Formula; Symmetry; System; Theory; Remark; Result
ilmenite-type sodium manganese trichloride(10-11) surface; -; 16.2 Å film; r²SCAN+rVV10; -; net spin moment 1.00 Bohr magnetons per atom
hexagonal WRuB4(11-20) surface; P-6m2; 5.8 Å film; PBEsol; -; D(E) averaged from about 0.2 eV below to about 0.2 eV above EF 0.454 states/eV per atom
tetragonal phosphonium bromide; P4/nmm; neutral Br vacancy, 48-atom cell, from the pure elements; vdW-DF-cx; doubtful: it includes the strain energy of another functional's geometry; E_form 3.90 eV
orthorhombic NbWMo4(100) surface; Cmm2; 4.7 Å film; PBEsol; -; E_surf 3.60 J m-2
tetragonal Ti4In2C(001) surface; I41/amd; 12.7 Å film; PBEsol; -; E_surf 1.28 J m-2
La2AuGe; -; (110) film, about 10 Å thick (on the ordered crystal's own axes); HSEsol; -; E_vac − EF 2.91 eV
rhombohedral Ca2HgI4; R-3m; neutral Ca vacancy, 28-atom cell, from the pure elements; HSE06; doubtful: it includes the strain energy of another functional's geometry; E_form 5.20 eV
NiCuZnAl; P4mm; neutral Cu vacancy, 32-atom cell, from the pure elements; PET-OMAD-S (machine-learned potential); -; E_form 0.57 eV